Calculated properties

According to scalar-relativistic LDA, the Se–Os pair (neutral atoms, isolated) (state: lowest found, energy reference: free atoms) (remark: not checked against measurements) has an E_int at R = 0.8 Å of 521.6 eV, an E_int at R = 0.9 Å of 318.8 eV and an E_int at R = 1 Å of 197.8 eV. At the transition-state theory with Eckart tunneling on ωB97M-V//ωB97X-D3(BJ) level, the gas-phase formation of SiHCl₂N(CH₃)₂ and SiH₄ from SiH₂Cl₂ and SiH₃N(CH₃)₂ via ligand exchange (remark: not checked against measurements; part of the path wasn't followed, so the barrier may be higher) shows a log₁₀[k_∞(100 °C)/(cm³ molec⁻¹ s⁻¹)] of -26.2, a log₁₀[k_∞(200 °C)/(cm³ molec⁻¹ s⁻¹)] of -24.0, a log₁₀[k_∞(300 °C)/(cm³ molec⁻¹ s⁻¹)] of -22.5 and a log₁₀[k_∞(400 °C)/(cm³ molec⁻¹ s⁻¹)] of -21.5. At the r2SCAN-D4//ωB97X-D3(BJ) level, gaseous RhFCl⁺ (triplet, cation of: chlorofluororhodium) (remark: a ground state's spin is unsure) shows a change in electronic energy from triplet to quintet of -0.16 eV. According to r2SCAN, Os_Al in cubic Al [Fm-3m, #225] has a ΔV_rel, 216-site supercell of -8.3 Å3 and a nearest defect atom–Al distance of 2.75 Å. According to ωB97M-V//ωB97X-D3(BJ), the gas-phase dissociation HfFCl2⁻ → HfFCl⁻ + Cl (remark: not checked against measurements) has a fragmentation energy at 0 K of 5.32 eV. According to RPBE//rev-vdW-DF2, the bond scission of adsorbed CH₃CHO that gives CH₃CO* and H* on molybdenum (110) has an E_TS − E_IS, with the adsorbed reactant as initial state of 0.31 eV and an E_TS − E(gas-phase reactant) of -0.82 eV. According to r2SCAN on r2SCAN+rVV10 geometries, a free-standing (111) film of 5 cation layers cut from polar orthorhombic (Pca21) ZrO2 (polar axis c, in-plane lattice relaxed, with areas as cut, bare) (remark: not checked against measurements) has an E_rel of the parent crystal (reference: bulk monoclinic P21/c) of 50.0 meV per cation and a vacuum level of the positively polarized surface relative to the negatively polarized surface of -1.56 eV. At the r2SCAN level, an O atom (bonded to 3 Ga; 2.72 Å from the defect) at an O vacancy (charge 0; the missing O was bonded to 3 Ga; nearest metals Ga at 1.4 Å, Ga at 1.5 Å, Ga at 2.1 Å, Ga at 3.2 Å and Ga at 3.3 Å) in a-GaZnO (Ga:Zn = 5:1) (remark: such values missed their lab check; a learned potential made the glass) shows a C_Q(¹⁷O) of 6.55 MHz and an EFG asymmetry parameter η of 0.38. According to r2SCAN with half a core hole, an O atom (neighbours Ga at 1.87 Å (which has 4 O), Zn at 2.00 Å (5 O), In at 2.12 Å (5 O)) in a-InGaZnO (In:Ga:Zn = 1:3:2) (quenched structure 1, no defects, broadening of 1 eV, energy axis shifted so the ZnO peak matches experiment) (remark: not checked against measurements; a learned potential made the glass) has an oxygen K-edge photoabsorption cross section at peak 1 of 3 of 1.13 Mb, a peak absorption cross section at the oxygen K edge (2nd peak out of 3) of 0.69 Mb and a σ_abs at the 3rd of 3 O K-edge peaks of 0.85 Mb. At the r2SCAN+rVV10 with PBEsol's Born charges and ε∞ level, perovskite-phase CaTiO₃ with 2 interstitial hydrogen and 1 calcium vacancy for every 8 formula units (most favorable arrangement found, cell and ions relaxed, space group P1, pseudo-cubic axes with a ≤ b ≤ c, monodomain fixed-strain response at 0 K) (remark: this method missed its lab check; seems to include a switch that may be irreversible; the cell is polar, so this may be a frozen ferroelectric's response; r2SCAN+rVV10 overestimates undoped CaTiO3's permittivity) shows an effective k value along a over ±1 MV/cm of 152, an induced polarization along the a axis at 1 MV/cm for the stiffer field polarity of 9.76 μC/cm², an a-axis stored energy density U at 1 MV/cm for the stiffer polarity of 4.33 J/cm³, a dielectric polarisation induced along a by a 1 MV cm⁻¹ field in the higher-permittivity sense of 16.93 μC/cm² and a dielectric energy density under 1 MV/cm applied in the more polarizable sense along a of 7.79 J/cm³. At the LDA level, AlN:As (wurtzite, 8.33% of anion sites substituted) (no applied stress or strain, Al₄₈N₄₄As₄ cell, mono-domain) (remark: not checked against measurements) shows an elastic constant C11 of 348 GPa, an elastic constant C12 of 134 GPa, an elastic constant C13 of 97 GPa, an elastic constant C33 of 355 GPa and an elastic constant C44 of 100 GPa. At the r2SCAN+rVV10 level, rutile-type TiO₂ with 1 Zr substituted for Ti per 8 formula units (commensurately strained (110) thin film on SnO₂, film space group Cm, ideal rutile frame with b ≥ a) (remark: not checked against measurements; functionals give different space groups; for one orientation of the dopants; the cell is polar, so this may be a frozen ferroelectric's response; undoped rutile TiO2 comes out much too soft; includes local shifts around the defects) shows an ionic dipole moment per unit volume from formal charges of 20.7 μC/cm². At the r2SCAN level, iridium interstitial in amorphous Ta₄N₅ (initially placed in the largest voids and relaxed, averaged over sites) (remark: a learned potential made the glass) shows a Bader charge of Ir at the saddle point of the lowest-barrier hop of -0.48 e, a Bader volume of Ir at the transition state of the easiest hop of 20.4 Å3, an Ir magmom at the transition state of the easiest hop of 0.0 μB and a closest-atom distance from Ir at the transition state of the lowest-barrier diffusion hop of 2.12 Å. According to PBEsol on HSE06 geometries, a Si dangling bond (backed by three Si) (charge -1; 0.3 Å into the Si from the Si/SiO2 interface at the channel's lower face; nearest its centre are Si at 0.0 Å, Si at 2.4 Å and Si at 2.4 Å) in a stack of Al2O3/SiO2 on Si(001) (remark: atoms' shifts narrowly missed their lab check; one small model of the interface) has an initial-state Si 2p binding energy shift due to the defect, for a single atom 4.1 Å from the defect centre of -0.29 eV and an initial-state Si 2p binding energy shift due to the defect, for a single atom 4.2 Å from the defect centre of -0.22 eV. At the r2SCAN+rVV10 level, Pca2₁ Hf₀.₅Zr₀.₅O₂ with 12.5% Y on cation sites, compensated by vacancies on 3.12% of O sites ((111) epitaxial film, +2% biaxial strain, alloy modeled by one Hf₁₄Zr₁₄Y₄O₆₂ SQS) (remark: the polar phase is strongly distorted) shows an effective coordination number of Y of 6.6, a mean bond length around Y of 2.296 Å, an effective coordination number of Hf of 6.5, a mean bond length around Hf of 2.133 Å, an effective coordination number of Zr of 6.4 and a mean bond length around Zr of 2.147 Å. At the LC-ωPBE-D3(BJ)/SMD//B3LYP-D4 with no outer waters and a literature proton hydration energy level, the aqueous equilibrium [MoO2(OH)2(H2O)] + Cl⁻ + H⁺ ⇌ [MoO2Cl(OH)(H2O)2] (remark: not checked against measurements, and ωB97M-V/SMD's mean absolute error on binding constants is 8.1 log units) shows a log10 equilibrium constant (25 °C) of 5.6.